TaAgP2 (space group R-3m, No. 166), at 10 GPa
functional: SevenNet-0 (machine-learned potential)
volume: 16.4 Å³/atom

MgZnSi2O6 (space group R3)
functional: HSE06@PBE
calculated band gap: 6.63 eV